Computed values

DFT (r2SCAN) gives an O atom (bonded to 2 In and 2 Ga; 3.01 Å from the defect) at interstitial H (charge -1; as H on metal; nearest metals In at 1.7 Å, Ga at 2.4 Å, In at 2.6 Å, In at 3.1 Å and In at 3.2 Å) in amorphous InGaZnO4 (remark: not checked against measurements; a learned potential made the glass; usually not the lowest form at this charge; without the cell's charged background, about 0.2 eV higher per unit of positive charge; with the core hole its sign may differ) an O 1s binding energy shift without final-state effects, relative to the O average in the defect-free film of -0.17 eV and a ΔEB(O 1s, initial state) with respect to the same site in the defect-free cell of -0.33 eV.